Relaxed structures from a DFT study of these cases:
- an O vacancy with added H near the interface of Al2O3 on In-terminated InAs(001)
- an O vacancy near the interface of Al2O3 on In-terminated InAs(001)

They can include metastable forms and reference structures, such as a clean host or a free molecule. Learned potentials proposed many of the starting structures, and made any amorphous part.

A periodic cell (Al62As40H3In48O103, charge +3), relaxed in r2SCAN:
256
Lattice="12.2171 0 0 0 12.2171 0 -0.1269 -0.2775 28.9809" pbc="T T T"
In 3.249 5.435 0.035
O 10.137 10.07 0.041
In 2.678 0.206 0.347
In 8.964 6.137 0.525
In 6.292 8.726 0.506
In 11.934 9.065 0.542
In 6.144 2.983 0.615
In 9.181 11.878 0.631
As 1.392 4.13 1.457
As 4.46 7.266 1.645
As 1.501 10.556 1.778
As 10.738 1.3 1.919
As 4.44 1.434 1.876
As 7.422 10.552 2.006
As 7.604 4.532 2.082
As 10.669 7.357 2.056
In 0.093 5.733 3.234
In 3.025 8.903 3.189
In 2.877 2.929 3.339
In 9.167 2.878 3.374
In 9.075 8.963 3.382
In 0.044 11.994 3.439
In 5.945 5.958 3.459
In 5.913 12.078 3.452
As 1.557 7.341 4.776
As 1.534 1.307 4.95
As 7.612 1.308 4.865
As 4.484 4.327 4.915
As 10.757 4.322 4.883
As 7.583 7.418 4.929
As 4.486 10.378 4.866
As 10.684 10.431 4.887
In -0.004 8.826 6.33
In 6.068 2.788 6.395
In 12.171 2.766 6.444
In 9.155 5.828 6.354
In 3.023 5.882 6.415
In 6.072 8.926 6.417
In 3.024 11.914 6.416
In 9.125 11.946 6.367
As 4.611 1.178 7.938
As 10.645 1.213 7.936
As 1.534 4.283 7.913
As 7.647 4.271 7.916
As 4.627 7.322 7.943
As 10.724 7.288 7.914
As 1.506 10.35 7.919
As 7.635 10.409 7.934
In 3.043 2.716 9.378
In 9.162 8.813 9.374
In 3.111 8.865 9.397
In -0.036 11.884 9.406
In 9.11 2.702 9.459
In 0.003 5.729 9.454
In 6.126 5.754 9.463
In 6.148 11.899 9.498
As 1.489 1.231 10.937
As 1.666 7.227 10.883
As 10.664 10.342 10.92
As 4.6 4.136 10.966
As 10.74 4.121 10.986
As 7.723 7.239 10.962
As 4.629 10.328 11.013
As 7.655 1.176 11.094
In 0.111 8.805 12.218
In 3.056 11.948 12.366
In 3.104 5.666 12.457
In 9.242 5.66 12.457
In 6.164 8.699 12.47
In 6.029 2.634 12.591
In 12.158 2.578 12.61
In 9.221 11.827 12.556
As 11.013 7.179 13.739
As 1.503 10.383 13.825
As 7.709 4.101 14.002
As 4.806 6.951 14.017
As 7.611 10.293 14.025
As 1.506 4.216 14.115
As 4.534 0.988 14.193
As 10.891 0.855 14.254
In 3.373 8.948 14.734
H 8.383 7.092 14.971
In 9.456 8.77 15.03
In 8.954 2.207 15.294
In 2.872 2.488 15.465
In 0.075 5.853 15.598
In 7.014 6.059 15.598
In 6.026 11.574 15.746
In 0.146 11.305 15.877
O 7.282 1.091 15.971
O 11.007 9.734 16.218
O 4.603 9.789 16.191
O 6.67 7.799 16.742
O 10.933 5.326 16.95
O 1.353 6.983 16.98
O 1.327 0.335 17.24
Al 5.133 8.462 17.229
O 8.873 2.651 17.322
O 9.419 7.847 17.42
O 1.284 9.968 17.447
O 8.507 10.048 17.435
O 2.329 2.836 17.464
O 8.025 5.323 17.527
O 4.282 6.948 17.58
Al 7.187 1.342 17.713
Al 9.63 6.114 17.682
O 11.384 1.86 17.774
Al 10.395 9.387 17.815
O 5.996 -0.01 17.908
Al 7.763 8.508 17.887
Al 0.83 1.847 18.035
Al 2.697 6.481 18.026
Al 0.968 8.391 18.034
Al 8.145 3.8 18.398
Al 1.826 11.316 18.416
O 5.871 9.498 18.529
O 6.601 2.854 18.588
H 5.158 5.402 18.573
O 8.522 0.644 18.654
Al 9.928 1.861 18.697
Al 8.682 11.178 18.732
O 10.445 10.897 18.819
O 11.65 8.528 18.888
Al 5.112 11.105 18.927
O 3.438 11.251 18.888
Al 2.753 3.282 19.14
O 2.486 5.072 19.144
O 2.265 7.823 19.169
O 5.563 5.17 19.432
O 9.714 5.993 19.433
O 7.501 7.71 19.481
O 1.417 2.293 19.716
O 9.057 3.142 19.788
O 0.79 11.687 19.908
O 8.015 10.228 20.009
O 4.15 2.762 20.121
Al 5.802 3.429 20.056
Al 6.245 6.641 20.125
Al 11.21 11.651 20.204
O 10.59 1.07 20.309
O 11.428 3.575 20.252
O 0.069 6.317 20.305
Al 10.931 5.177 20.405
O 5.11 7.926 20.398
Al 6.501 9.243 20.354
Al 3.374 8.081 20.521
Al 11.521 7.979 20.601
Al 1.668 5.677 20.678
O 5.496 10.776 20.725
Al 8.9 6.755 20.855
O 9.791 8.262 21.042
Al 0.469 2.855 21.239
Al 9.997 2.502 21.287
O 2.888 9.558 21.272
O 7.328 6.178 21.39
Al 1.565 0.001 21.454
O 6.662 3.683 21.543
O 2.91 6.655 21.456
Al 8.896 9.836 21.521
O 10.585 10.638 21.547
O 3.32 0.136 21.578
O 5.894 1.201 21.616
Al 4.157 1.72 21.684
O 1.509 4.266 21.717
O 10.017 5.653 21.834
O 0.266 8.382 21.963
O 7.285 8.905 22.032
Al 4.062 10.716 21.951
O 0.963 1.429 22.194
O 8.253 11.322 22.333
Al 6.577 11.885 22.294
O 8.757 1.851 22.402
O 0.808 11.024 22.489
Al 7.034 2.298 22.615
O 11.238 2.866 22.577
Al 1.615 9.441 22.559
Al 6.965 5.249 22.848
O 5.129 5.271 22.922
O 3.781 2.769 22.971
Al 3.872 6.532 22.962
O 4.733 8.015 23.13
Al 11.396 10.858 23.14
O 5.349 11.028 23.167
Al 8.959 0.326 23.49
O 8.445 4.524 23.539
Al 1.323 4.662 23.483
O -0.015 5.751 23.453
Al 6.43 8.236 23.471
O 10.825 0.299 23.559
Al 10.278 5.306 23.616
O 3.003 10.488 23.621
Al -0.08 1.68 23.669
O 7.111 0.722 23.772
Al -0.036 7.588 23.829
Al 4.711 3.847 23.924
O 1.781 8.3 23.853
O 6.325 3.039 24.138
O 2.726 5.646 24.055
O 7.072 6.684 24.078
O 11.508 9.453 24.191
O 10.353 6.973 24.307
O 0.928 3.212 24.358
Al 4.262 11.388 24.48
O 4.484 0.785 25.035
O 6.511 9.155 25.028
O 8.883 11.412 24.95
Al 8.325 3.735 25.132
Al 2.673 9.248 25.094
O 0.682 0.926 25.248
Al 6.457 1.372 25.346
O 10.083 4.23 25.267
O 4.501 4.662 25.542
Al 7.462 10.527 25.591
Al 3.336 6.02 25.741
O 0.327 7.588 25.688
O 3.572 7.808 25.776
O 4.19 10.234 25.816
O 8.157 2.09 25.858
Al 1.268 2.51 25.937
Al 7.275 6.495 25.877
Al 11.984 9.348 25.943
O 1.434 10.193 26.039
Al 10.423 7.02 26.059
O 7.239 4.707 26.186
O 6.419 11.818 26.214
Al 5.172 8.513 26.279
O 11.383 11.004 26.395
Al 0.699 11.829 26.447
O 8.726 7.206 26.52
Al 9.701 11.251 26.547
Al 4.07 1.491 26.616
O 5.62 2.343 26.669
O 2.771 2.534 26.703
O 5.84 6.972 26.715
Al 5.638 4.132 26.791
Al 10.866 4.099 26.85
O 11.363 5.784 27.041
O 10.719 8.538 26.962
O 8.427 10.046 26.964
O 0.128 3.17 27.062
O 2.24 5.69 27.066
Al 0.722 6.655 27.176
Al 5.092 11.078 27.155
Al 8.695 1.839 27.588
O 4.008 0.081 27.725
O 9.525 0.291 27.699
Al 9.1 8.655 27.824
O 5.484 9.507 27.785
O 9.995 2.979 27.912
O 0.972 0.429 28.004
H 9.068 5.117 27.992
O 4.992 4.275 28.418
O 0.944 7.662 28.523
O 7.487 1.562 28.783
In 11.88 2.079 28.838
O 8.038 7.771 28.973

A periodic cell (Al62As40H3In48O103, charge +3), relaxed in r2SCAN:
256
Lattice="12.2171 0 0 0 12.2171 0 -0.1269 -0.2775 28.9809" pbc="T T T"
In 3.249 5.424 0.032
O 8.167 8.045 -0.002
O 10.132 10.069 0.045
In 2.679 0.204 0.346
In 8.968 6.133 0.523
In 6.289 8.715 0.499
In 11.931 9.062 0.532
In 6.147 2.972 0.607
In 9.169 11.88 0.625
As 1.391 4.123 1.458
As 4.458 7.258 1.644
As 1.5 10.551 1.772
As 10.734 1.292 1.921
As 4.441 1.431 1.877
As 7.416 10.546 2
As 7.605 4.524 2.075
As 10.671 7.356 2.055
In 0.097 5.731 3.228
In 3.024 8.899 3.182
In 2.879 2.928 3.337
In 9.169 2.876 3.371
In 9.073 8.963 3.373
In 0.045 11.988 3.434
In 5.914 12.074 3.448
In 5.948 5.952 3.453
As 1.558 7.341 4.774
As 1.534 1.304 4.947
As 7.611 1.306 4.862
As 4.488 4.324 4.913
As 10.759 4.322 4.879
As 7.584 7.416 4.923
As 4.484 10.376 4.862
As 10.683 10.429 4.884
In 9.158 5.83 6.347
In -0.003 8.826 6.325
In 6.07 2.786 6.393
In 12.172 2.765 6.438
In 3.028 5.883 6.409
In 6.071 8.924 6.409
In 3.024 11.913 6.412
In 9.125 11.946 6.361
As 4.612 1.175 7.937
As 10.645 1.213 7.932
As 1.538 4.283 7.905
As 7.651 4.274 7.912
As 4.629 7.324 7.941
As 10.724 7.289 7.912
As 1.506 10.35 7.918
As 7.634 10.408 7.927
In 3.045 2.717 9.37
In 0.012 5.732 9.444
In 9.161 8.817 9.367
In 3.114 8.866 9.396
In -0.036 11.886 9.401
In 9.113 2.706 9.453
In 6.133 5.758 9.457
In 6.149 11.896 9.495
As 1.49 1.234 10.931
As 1.669 7.229 10.883
As 10.659 10.347 10.918
As 4.607 4.137 10.955
As 10.752 4.123 10.976
As 7.723 7.246 10.963
As 4.635 10.323 11.018
As 7.655 1.181 11.088
In 0.109 8.809 12.209
In 3.118 5.668 12.447
In 9.255 5.665 12.438
In 3.055 11.947 12.356
In 6.17 8.697 12.485
In -0.053 2.583 12.607
In 6.026 2.634 12.584
In 9.222 11.84 12.551
As 11.01 7.189 13.741
As 1.491 10.394 13.817
As 7.735 4.089 13.974
As 4.816 6.934 14.033
As 7.607 10.314 14.032
As 1.531 4.212 14.104
As 4.522 0.995 14.187
As 10.892 0.865 14.253
In 3.363 8.938 14.675
H 8.35 7.159 14.95
In 9.479 8.813 15.021
In 8.961 2.212 15.316
In 2.869 2.482 15.488
In 0.112 5.862 15.57
In 7.089 6.023 15.593
In 6.026 11.617 15.746
In 0.152 11.338 15.88
O 7.274 1.123 15.983
O 4.584 9.771 16.151
O 11.022 9.755 16.221
O 6.655 7.725 16.808
O 11.051 5.31 16.985
O 1.398 7.019 16.963
O 1.34 0.376 17.228
Al 5.176 8.529 17.211
O 8.883 2.664 17.333
O 9.486 7.805 17.4
O 1.304 10.009 17.441
O 8.518 9.981 17.449
O 2.323 2.875 17.471
O 8.11 5.313 17.473
O 4.286 6.879 17.57
Al 7.183 1.355 17.735
Al 9.715 6.074 17.679
O 11.382 1.856 17.775
Al 10.423 9.378 17.819
O 6.009 -0.02 17.908
Al 7.837 8.409 17.887
Al 0.827 1.877 18.043
H 4.91 6.229 18.002
Al 1.011 8.432 18.027
Al 2.631 6.441 18.074
Al 8.132 3.811 18.408
Al 1.831 11.361 18.415
O 5.814 9.511 18.538
O 8.537 0.625 18.627
O 6.61 2.853 18.602
Al 9.925 1.862 18.699
Al 8.674 11.155 18.72
O 10.443 10.884 18.821
O 11.692 8.534 18.884
O 3.442 11.319 18.885
Al 5.109 11.129 18.956
O 2.337 7.855 19.136
Al 2.77 3.286 19.154
O 2.439 5.069 19.175
O 5.56 5.218 19.327
O 9.728 5.988 19.431
O 7.511 7.698 19.487
O 1.427 2.295 19.723
O 9.068 3.147 19.79
O 0.789 11.701 19.903
Al 5.77 3.596 20.001
O 7.998 10.232 20.009
O 4.164 2.784 20.121
Al 6.239 6.573 20.105
Al 11.207 11.653 20.203
O 10.588 1.072 20.308
O 11.445 3.584 20.254
O 0.076 6.325 20.311
Al 6.498 9.218 20.348
Al 10.937 5.18 20.418
O 5.124 7.902 20.382
Al 3.4 8.079 20.546
Al 11.528 7.986 20.6
Al 1.652 5.664 20.727
O 5.491 10.762 20.735
Al 8.896 6.764 20.846
O 9.797 8.271 21.015
Al 0.47 2.85 21.249
Al 9.993 2.5 21.29
O 2.892 9.561 21.272
O 7.337 6.193 21.402
Al 1.572 0.008 21.454
O 6.641 3.684 21.535
O 2.897 6.66 21.466
Al 8.891 9.838 21.515
O 10.585 10.639 21.544
O 3.327 0.144 21.577
O 5.902 1.17 21.629
Al 4.189 1.73 21.662
O 1.511 4.252 21.748
O 10.022 5.671 21.836
O 0.269 8.387 21.965
O 7.29 8.904 22.032
Al 4.064 10.722 21.956
O 0.96 1.426 22.202
O 8.259 11.317 22.34
Al 6.581 11.87 22.311
O 8.754 1.849 22.404
O 0.808 11.025 22.482
Al 7.025 2.293 22.587
O 11.236 2.862 22.578
Al 1.619 9.446 22.562
Al 6.963 5.236 22.831
O 5.126 5.269 22.932
O 3.8 2.754 22.97
Al 3.872 6.526 22.968
O 4.731 8.014 23.114
Al 11.396 10.858 23.137
O 5.349 11.014 23.179
Al 8.957 0.326 23.494
O 8.451 4.53 23.533
Al 1.317 4.658 23.507
O -0.014 5.753 23.454
Al 6.432 8.226 23.464
O 10.825 0.297 23.563
Al 10.266 5.31 23.616
O 2.998 10.492 23.624
Al -0.084 1.676 23.674
O 7.116 0.711 23.782
Al -0.034 7.588 23.832
Al 4.723 3.836 23.922
O 1.781 8.302 23.855
O 6.345 3.038 24.136
O 2.722 5.647 24.064
O 7.065 6.676 24.08
O 11.511 9.454 24.193
O 10.354 6.975 24.312
O 0.919 3.207 24.374
Al 4.259 11.389 24.484
O 4.487 0.783 25.043
O 6.512 9.146 25.027
O 8.886 11.405 24.953
Al 8.313 3.727 25.118
Al 2.674 9.246 25.097
O 0.682 0.918 25.254
Al 6.462 1.365 25.347
O 10.075 4.227 25.268
O 4.5 4.65 25.543
Al 7.462 10.521 25.589
Al 3.343 6.013 25.744
O 0.33 7.585 25.692
O 3.577 7.803 25.773
O 4.189 10.231 25.818
O 8.159 2.085 25.862
Al 1.267 2.499 25.948
Al 7.274 6.49 25.875
Al 11.984 9.343 25.946
O 1.435 10.187 26.046
Al 10.421 7.014 26.064
O 7.24 4.702 26.186
O 6.422 11.811 26.219
Al 5.177 8.507 26.276
O 11.383 10.996 26.404
O 8.724 7.204 26.523
Al 9.702 11.246 26.548
Al 0.698 11.821 26.452
Al 4.073 1.488 26.621
O 5.626 2.339 26.674
O 2.768 2.524 26.718
O 5.841 6.965 26.722
Al 5.641 4.129 26.791
Al 10.861 4.093 26.849
O 11.364 5.777 27.04
O 10.722 8.53 26.971
O 8.426 10.042 26.966
O 0.123 3.162 27.068
O 2.243 5.686 27.067
Al 0.724 6.649 27.177
Al 5.093 11.073 27.155
Al 8.696 1.834 27.587
O 4.013 0.077 27.73
O 9.533 0.289 27.698
Al 9.098 8.651 27.825
O 5.483 9.5 27.784
O 9.991 2.978 27.92
O 0.969 0.423 28.009
H 9.07 5.117 27.989
O 4.994 4.269 28.42
O 0.945 7.648 28.53
O 7.494 1.544 28.789
In 11.87 2.07 28.839

A periodic cell (Al62As40H3In48O103, charge +1), relaxed in r2SCAN:
256
Lattice="12.2171 0 0 0 12.2171 0 -0.1269 -0.2775 28.9809" pbc="T T T"
In 3.258 5.435 0.033
O 10.129 10.056 0.039
In 2.681 0.2 0.351
In 8.959 6.127 0.533
In 6.293 8.731 0.516
In 11.931 9.05 0.529
In 6.149 2.982 0.617
In 9.188 11.87 0.633
As 1.397 4.142 1.458
As 4.459 7.274 1.649
As 1.494 10.552 1.772
As 10.739 1.303 1.919
As 4.435 1.448 1.878
As 7.42 10.564 2.006
As 7.597 4.534 2.093
As 10.664 7.362 2.058
In 0.102 5.753 3.241
In 3.031 8.921 3.198
In 2.885 2.956 3.347
In 9.178 2.893 3.384
In 9.082 8.983 3.389
In 0.054 12.008 3.442
In 5.95 5.978 3.471
In 5.92 12.101 3.457
As 1.562 7.367 4.778
As 1.538 1.335 4.944
As 7.614 1.335 4.868
As 10.763 4.347 4.885
As 4.485 4.359 4.924
As 7.584 7.449 4.93
As 4.489 10.409 4.867
As 10.686 10.46 4.889
In 0.012 8.867 6.34
In 6.08 2.825 6.411
In 3.035 5.926 6.436
In 9.163 5.865 6.363
In 6.08 8.962 6.429
In 3.039 11.962 6.427
In 9.137 11.986 6.382
In -0.028 2.803 6.456
As 4.617 1.229 7.946
As 10.655 1.262 7.937
As 1.549 4.326 7.917
As 7.649 4.325 7.918
As 10.733 7.333 7.905
As 1.518 10.402 7.913
As 7.636 10.457 7.935
As 4.632 7.377 7.957
In 3.073 2.787 9.416
In 3.133 8.946 9.424
In 9.18 8.871 9.376
In -0.005 11.949 9.419
In 9.134 2.773 9.471
In 0.019 5.784 9.461
In 6.12 5.795 9.489
In 6.159 11.955 9.521
As 1.506 1.292 10.937
As 1.676 7.3 10.864
As 7.738 7.299 10.944
As 10.677 10.411 10.909
As 4.619 4.206 11.004
As 10.777 4.173 10.986
As 4.62 10.426 11.047
As 7.667 1.259 11.078
In 0.118 8.865 12.215
In 9.29 5.741 12.44
In 3.123 -0.081 12.46
In 3.024 5.695 12.486
In 6.217 8.802 12.456
In 9.237 11.916 12.543
In 5.998 2.619 12.649
In 0.031 2.682 12.665
As 11.019 7.26 13.755
As 1.508 10.484 13.786
As 7.773 4.137 13.935
As 4.831 7.028 13.944
As 7.609 10.427 14.019
As 10.904 0.927 14.241
As 1.638 4.179 14.154
As 4.376 1.31 14.301
In 3.412 9.055 14.619
H 8.339 7.209 15.006
In 9.457 8.885 14.989
In 8.993 2.289 15.338
In 0.126 5.79 15.511
In 7.064 6.011 15.594
In 5.915 11.826 15.614
In 0.145 11.363 15.85
In 3.674 3.573 15.942
O 7.301 1.188 15.986
O 4.669 9.94 16.048
O 11.033 9.773 16.216
H 4.449 6.61 16.494
O 10.94 5.221 16.812
O 6.629 7.769 16.777
O 1.327 6.861 17.015
Al 5.197 8.692 17.134
O 4.126 7.153 17.243
O 1.23 0.246 17.297
O 8.897 2.706 17.361
O 9.535 7.762 17.406
O 8.531 9.928 17.424
O 2.315 2.797 17.509
O 8.062 5.326 17.517
O 1.4 9.875 17.456
Al 9.713 6.019 17.638
Al 7.186 1.354 17.74
O 11.397 1.885 17.782
Al 7.883 8.341 17.832
Al 10.465 9.337 17.809
O 5.991 0.022 17.899
Al 0.859 1.835 17.992
Al 2.702 6.318 17.997
Al 1.054 8.311 18.033
Al 1.811 11.261 18.435
Al 8.109 3.812 18.45
O 5.752 9.559 18.547
O 8.569 0.601 18.578
Al 9.938 1.865 18.691
O 6.624 2.818 18.657
Al 8.677 11.124 18.674
O 10.44 10.835 18.821
O 11.729 8.497 18.885
O 3.418 11.345 18.939
Al 5.091 11.184 18.953
O 2.395 7.717 19.119
Al 2.763 3.209 19.16
O 2.464 5.003 19.185
O 5.508 5.147 19.413
O 9.758 5.944 19.402
O 7.507 7.688 19.44
O 1.42 2.21 19.752
O 9.065 3.126 19.82
O 0.774 11.604 19.938
Al 5.749 3.55 20.039
Al 6.225 6.542 20.021
O 7.988 10.233 19.985
O 4.152 2.717 20.159
Al 11.197 11.618 20.194
O 10.585 1.04 20.309
O 11.444 3.551 20.271
O 0.088 6.289 20.323
Al 6.487 9.209 20.298
Al 10.947 5.149 20.423
O 5.138 7.885 20.363
Al 3.416 8.02 20.525
Al 11.531 7.949 20.588
Al 1.681 5.626 20.693
O 5.502 10.771 20.747
Al 8.893 6.739 20.795
O 9.792 8.246 20.976
Al 0.483 2.806 21.236
Al 9.993 2.466 21.294
O 7.333 6.168 21.341
O 2.897 9.502 21.266
Al 1.558 -0.025 21.453
O 2.904 6.623 21.478
Al 8.883 9.814 21.481
O 10.577 10.61 21.546
O 3.313 0.102 21.618
O 5.893 1.136 21.646
O 6.643 3.643 21.575
Al 4.174 1.688 21.681
O 1.509 4.225 21.744
O 10.015 5.663 21.824
Al 4.06 10.681 21.946
O 0.245 8.357 21.973
O 7.284 8.883 21.999
O 0.951 1.388 22.221
O 8.252 11.279 22.335
Al 6.566 11.814 22.28
O 8.754 1.81 22.416
Al 1.615 9.404 22.549
O 0.813 10.988 22.505
Al 7.023 2.24 22.602
O 11.226 2.834 22.593
Al 6.974 5.205 22.772
O 3.806 2.711 23.002
O 5.141 5.232 22.951
Al 3.886 6.482 22.959
O 4.735 7.974 23.124
Al 11.393 10.823 23.131
O 5.343 10.97 23.18
Al 6.439 8.201 23.433
Al 8.95 0.284 23.486
O 8.45 4.504 23.519
Al 1.315 4.634 23.494
O -0.025 5.723 23.464
O 10.82 0.26 23.568
Al 10.258 5.286 23.602
O 2.997 10.441 23.628
Al -0.096 1.648 23.675
O 7.111 0.661 23.787
Al -0.047 7.562 23.825
Al 4.741 3.799 23.929
O 1.757 8.275 23.859
O 7.092 6.657 24.041
O 2.721 5.623 24.062
O 6.355 2.983 24.165
O 11.488 9.428 24.202
O 10.344 6.949 24.31
O 0.925 3.185 24.374
Al 4.252 11.354 24.475
O 6.515 9.119 25.01
O 8.887 11.374 24.953
O 4.483 0.741 25.055
Al 8.3 3.694 25.1
Al 2.661 9.219 25.089
O 0.669 0.897 25.264
Al 6.464 1.335 25.346
O 10.063 4.201 25.264
O 4.49 4.611 25.547
Al 7.459 10.495 25.577
Al 3.345 5.99 25.735
O 0.314 7.561 25.694
Al 7.276 6.465 25.836
O 3.561 7.782 25.775
O 4.188 10.203 25.817
O 8.161 2.059 25.866
Al 1.27 2.476 25.943
Al 11.974 9.319 25.945
O 1.426 10.165 26.047
Al 10.416 6.989 26.06
O 7.238 4.679 26.172
O 6.427 11.783 26.228
Al 5.173 8.481 26.252
O 11.376 10.97 26.422
O 8.716 7.176 26.518
Al 9.692 11.223 26.55
Al 0.69 11.799 26.458
Al 4.077 1.454 26.628
O 5.623 2.311 26.682
O 2.763 2.478 26.733
O 5.829 6.928 26.668
Al 5.643 4.105 26.786
Al 10.86 4.068 26.835
O 11.359 5.752 27.039
O 10.714 8.502 26.976
O 8.419 10.014 26.961
O 0.13 3.151 27.063
O 2.244 5.669 27.064
Al 5.093 11.041 27.149
Al 0.719 6.625 27.173
Al 8.696 1.822 27.588
O 4.019 0.043 27.741
O 9.514 0.267 27.699
Al 9.091 8.629 27.82
O 5.488 9.465 27.771
O 9.999 2.958 27.914
O 0.964 0.403 28.014
H 9.063 5.097 28.007
O 4.999 4.268 28.415
O 0.939 7.625 28.528
O 7.499 1.562 28.799
In 11.887 2.073 28.843
O 8.028 7.756 28.975
